DFT results

monolayer α-In2Se3 (tetrahedral In down) on Ca2N by r²SCAN+rVV10 (remark: the sheet didn't stay whole) → work of adhesion W_adh for rigid separation 3.10 J/m2, vertical separation dz at the interface 2.29 Å, work function Φ of the contact 3.63 eV, sheet-induced vacuum level shift 2.09 eV
P63/mmc V2AlC(10-10) on Fm-3m CaTe(100) by r²SCAN+rVV10 → minimum interfacial distance 2.72 Å, dipole potential step across the interface 0.808 eV
arsenene/Bi2Te2Se bilayer by r²SCAN+rVV10 → Eb 13.1 meV/Å^2, interfacial distance 3.63 Å, interlayer dipole step -0.00760 eV
Fdd2 Ba3P4(110)/Fm-3m KF(100) interface by r²SCAN+rVV10 → separation work 0.296 J/m2, minimum interfacial distance 2.66 Å, dipole potential step across the interface 1.17 eV
Cmce LaOS(110) on P42/mnm SnO2(101) by r²SCAN+rVV10 with HSE06 band edges → barrier height for holes going from LaOS to SnO2 2.96 eV, barrier height for electrons going from SnO2 to LaOS 2.62 eV
amorphous Er0.5Si0.5O1.5N0.17 on top of 4H-SiC by DFT-r2SCAN (remark: a learned potential made the glass) → insulator mass density ρ 5.82 g/cm^3, insulator's high-frequency relative permittivity ε∞ 3.16
P6/mmm SrPd5(10-10)/P6_3/mmc MnSb(10-10) interface by r²SCAN+rVV10 → separation work 2.74 J/m2, minimum interfacial distance 2.52 Å, ΔΦ (SrPd5 relative to MnSb) 0.653 eV
ZnSe/GaAs on Ge(110) by HSE06+SOC → barrier height for holes going from ZnSe to GaAs -0.956 eV, theoretical band gap Eg of ZnSe 2.32 eV, theoretical band gap Eg of GaAs 1.31 eV; vs experiment: the interface of GaAs with ZnSe: valence band offset = 1 eV (GaAs's edge is the higher, approximate)
Pnnm PtGe2(010)/R-3m LaCuO2(01-12) interface by r²SCAN+rVV10 (remark: this method failed a lab check: work of separation) → separation work 0.937 J/m2
I41/amd Sn(100) on I4/m Hf5Te4(110) by r²SCAN+rVV10 → separation work 0.982 J/m2, minimum interfacial distance 3.02 Å, ΔΦ (Sn relative to Hf5Te4) 0.593 eV
I4/mcm Hf2Ge(112)/F-43m ZnS(110) interface by r²SCAN+rVV10 (remark: this method failed a lab check: work of separation) → separation work 2.07 J/m2
Pnma NiGe(011) on Pnma NiSi(011) by r²SCAN+rVV10 → separation work 3.63 J/m2, minimum interfacial distance 2.32 Å, ΔΦ (NiGe relative to NiSi) 0.0864 eV
Fd-3m ZrW2(100)/R-3m Bi2Te3(0001) interface by r²SCAN+rVV10 (remark: this method failed a lab check: work of separation) → separation work 2.66 J/m2
Fd-3m Ca2Ta2O7(110) on Fm-3m CaF2(110) by r²SCAN+rVV10 → separation work 1.02 J/m2, minimum interfacial distance 2.06 Å, dipole potential step across the interface 1.33 eV
Cmcm Nb2B3(010)/P2_1/c La2SiO5(100) interface by r²SCAN+rVV10 → minimum interfacial distance 2.17 Å, dipole potential step across the interface 2.69 eV
Ag(111) on Ti-ended CaTiO3(010) (orthorhombic perovskite structure) by r²SCAN+rVV10 → film–substrate separation 2.31 Å
P63/mmc K3Sb(10-10) on Pn-3m Cu2O(111), fit 2 by r²SCAN+rVV10 → separation work 1.01 J/m2, minimum interfacial distance 2.41 Å, dipole potential step across the interface -3.47 eV
R-3m KSmS2(10-14)/C2/m Ga2O3(100) interface by r²SCAN+rVV10 → separation work 0.470 J/m2, minimum interfacial distance 2.47 Å, dipole potential step across the interface -0.672 eV
P-31m Li2ZrF6(10-10)/P4_2/mnm SnO2(100) interface, coincidence cell 2 by r²SCAN+rVV10 → separation work 0.578 J/m2, minimum interfacial distance 1.85 Å, dipole potential step across the interface -1.69 eV
Al/amorphous HfO2 by r²SCAN with HSE06 band edges (remark: a learned potential made the glass; doubtful) → p-type Schottky barrier 4.46 eV
Ga3CuP2Te2 (space group P-4m2) by DFT-r2SCAN → shear modulus 39 GPa, E-modulus 98 GPa
P-3m1 CaMg2As2(0001)/Fm-3m Xe(111) interface by r²SCAN+rVV10 → separation work 0.171 J/m2, minimum interfacial distance 3.35 Å, dipole potential step across the interface 0.872 eV
film of Pnma MgB4(101) on Fmmm Rb2P3(011) by r²SCAN+rVV10 with HSE06 band edges → barrier height for holes going from MgB4 to Rb2P3 0.851 eV, barrier height for electrons going from Rb2P3 to MgB4 0.168 eV
P-3m1 SrMg2As2(10-11)/P-4m2 AlInAs2(112) [zincblende (110)] interface by r²SCAN+rVV10 → separation work 0.596 J/m2, minimum interfacial distance 2.58 Å, dipole potential step across the interface -1.26 eV
film of P-4m2 CdZnTe2(100) [zincblende (110)] on Immm Sr2PdO3(001) by r²SCAN+rVV10 with HSE06 band edges → barrier height for holes going from CdZnTe2 to Sr2PdO3 0.455 eV, barrier height for electrons going from Sr2PdO3 to CdZnTe2 -0.0459 eV
P4/nmm ZrS(001)/Pnma Ca2Si(100) by r²SCAN+rVV10 with HSE06 band edges (remark: this method failed a lab check: a barrier's change between two metals on one substrate) → n-type Schottky barrier 0.776 eV, p-type Schottky barrier -0.0997 eV
P42/nmc ZrO2(001) on Cmcm DyCl3(001), fit 2 by r²SCAN+rVV10 → separation work 0.475 J/m2, minimum interfacial distance 2.27 Å, dipole potential step across the interface -0.837 eV
Bi2Te2S on GaS by r²SCAN+rVV10 → Eb 13.1 meV/Å^2, interfacial distance 3.57 Å, interlayer dipole step 0.0332 eV
Fm-3m MgSe(100) on R-3m NaRhO2(10-14) by r²SCAN+rVV10 with HSE06 band edges → barrier height for holes going from MgSe to NaRhO2 -0.0996 eV, barrier height for electrons going from NaRhO2 to MgSe -0.810 eV
Pbam Ru5Si3(010)/Fm-3m Au(111) interface by r²SCAN+rVV10 → separation work 2.80 J/m2, minimum interfacial distance 2.48 Å, ΔΦ (Ru5Si3 relative to Au) -0.659 eV
MoSe2/WTeSe bilayer by HSE06 with r²SCAN's spin-orbit shift → theoretical band gap Eg of WTeSe 1.49 eV, theoretical band gap Eg of MoSe2 1.79 eV
film of P6_3mc CdS(10-10) on I4/mmm Ba2SnO4(001) by r²SCAN+rVV10 with HSE06 band edges → barrier height for holes going from CdS to Ba2SnO4 0.743 eV, barrier height for electrons going from Ba2SnO4 to CdS -1.49 eV